Simulation summary

At the rev-vdW-DF2 level, solid Hf(C5Me5)2H2 (molecular crystal (space group P21212, 8 formula units/primitive cell), hypothetical packing transplanted from the Zr analogue) (remark: this method missed its lab check on differences between like compounds; this functional's sublimation energies depend on the pseudopotentials) shows a magnitude of the static lattice energy (vibrations neglected) of 123.6 kJ mol⁻¹, an estimated sublimation enthalpy ΔH_sub at 298 K (static ΔE_sub − 2RT) of 118.7 kJ mol⁻¹, an intermolecular cohesive energy (molecules fixed in their crystal conformation) of 127.5 kJ mol⁻¹ and a negative of the intramolecular strain energy in the crystal of -3.9 kJ mol⁻¹.
At the r2SCAN-D4//rev-vdW-DF2 level, the sublimation Hf2(C7H17N2O)2(OEt)6(s) → Hf2(C7H17N2O)2(OEt)6(g) (C7H17N2O has SMILES CN(C)CC([O-])CN(C)C) (ordered model of a disordered molecular solid, space group P-1, 2 formula units in the primitive cell, assumed isostructural with the titanium analog) (remark: the same calculation in rev-vdW-DF2 missed its lab check on differences between like compounds) shows a magnitude of the static lattice energy (vibrations neglected) of 170.7 kJ mol⁻¹, an estimated sublimation enthalpy ΔH_sub at 298 K (static ΔE_sub − 2RT) of 165.7 kJ mol⁻¹ and a van der Waals (D4) contribution to the static-lattice sublimation energy of 116.8 kJ mol⁻¹.